Relaxed structures from a DFT study of the reaction HCOOH* → CHOH* + O* on Ir(111) precovered with 3.9 CO per nm²

They can include metastable forms and reference structures, such as a clean host or a free molecule. Learned potentials proposed many of the starting structures, and made any amorphous part.

A slab (C4Ir96O4), relaxed in rev-vdW-DF2 with the first 64 atoms held:
104
Lattice="10.9144 0 0 -5.4572 9.4522 0 0 0 27.5" pbc="T T F"
Ir 1.364 0.788 6
Ir 4.093 0.788 6
Ir 6.822 0.788 6
Ir 9.55 0.788 6
Ir 0 3.151 6
Ir 2.729 3.151 6
Ir 5.457 3.151 6
Ir 8.186 3.151 6
Ir -1.364 5.514 6
Ir 1.364 5.514 6
Ir 4.093 5.514 6
Ir 6.822 5.514 6
Ir -2.729 7.877 6
Ir 0 7.877 6
Ir 2.729 7.877 6
Ir 5.457 7.877 6
Ir 0 0 8.228
Ir 2.729 0 8.228
Ir 5.457 0 8.228
Ir 8.186 0 8.228
Ir -1.364 2.363 8.228
Ir 1.364 2.363 8.228
Ir 4.093 2.363 8.228
Ir 6.822 2.363 8.228
Ir -2.729 4.726 8.228
Ir 0 4.726 8.228
Ir 2.729 4.726 8.228
Ir 5.457 4.726 8.228
Ir -4.093 7.089 8.228
Ir -1.364 7.089 8.228
Ir 1.364 7.089 8.228
Ir 4.093 7.089 8.228
Ir 0 1.575 10.456
Ir 2.729 1.575 10.456
Ir 5.457 1.575 10.456
Ir 8.186 1.575 10.456
Ir -1.364 3.938 10.456
Ir 1.364 3.938 10.456
Ir 4.093 3.938 10.456
Ir 6.822 3.938 10.456
Ir -2.729 6.301 10.456
Ir 0 6.301 10.456
Ir 2.729 6.301 10.456
Ir 5.457 6.301 10.456
Ir -4.093 8.665 10.456
Ir -1.364 8.665 10.456
Ir 1.364 8.665 10.456
Ir 4.093 8.665 10.456
Ir 1.364 0.788 12.684
Ir 4.093 0.788 12.684
Ir 6.822 0.788 12.684
Ir 9.55 0.788 12.684
Ir 0 3.151 12.684
Ir 2.729 3.151 12.684
Ir 5.457 3.151 12.684
Ir 8.186 3.151 12.684
Ir -1.364 5.514 12.684
Ir 1.364 5.514 12.684
Ir 4.093 5.514 12.684
Ir 6.822 5.514 12.684
Ir -2.729 7.877 12.684
Ir 0 7.877 12.684
Ir 2.729 7.877 12.684
Ir 5.457 7.877 12.684
Ir -1.358 2.382 14.906
Ir 1.376 2.371 14.892
Ir 4.098 2.368 14.902
Ir 6.824 2.363 14.886
Ir -2.715 4.721 14.907
Ir 0.001 4.723 14.913
Ir 2.741 4.73 14.928
Ir 5.443 4.717 14.911
Ir -1.352 7.095 14.907
Ir 1.368 7.074 14.902
Ir 4.08 7.065 14.909
Ir 6.823 7.075 14.9
Ir -5.453 9.45 14.898
Ir -2.707 9.449 14.906
Ir -0.009 9.441 14.907
Ir 2.733 9.447 14.892
Ir 0.021 1.548 17.071
Ir 2.713 1.572 17.064
Ir 5.497 1.563 17.056
Ir 8.19 1.557 17.064
Ir 1.37 3.91 17.065
Ir 6.841 3.924 17.067
Ir -2.738 6.302 17.062
Ir 0.004 6.293 17.06
Ir 5.491 6.309 17.068
Ir -4.1 8.654 17.067
Ir 1.392 8.681 17.061
Ir 4.116 8.677 17.061
Ir -1.352 3.923 17.309
Ir 4.125 3.903 17.303
Ir 2.731 6.325 17.305
Ir -1.358 8.66 17.303
C 4.205 3.749 19.14
C 2.621 6.457 19.143
C -1.323 8.657 19.148
C -1.346 3.934 19.153
O 4.256 3.645 20.29
O -1.341 3.939 20.308
O 2.547 6.541 20.293
O -1.298 8.655 20.303
